Q: What does RPA@r2SCAN give for KNaLiAlH6 (space group F-43m) (remark: doubtful: the cell and its end members may not have kept one structure)?
A: The energy of mixing from K2LiAlH6 and Na2LiAlH6 in the Fm-3m structure is 10.68 meV/atom.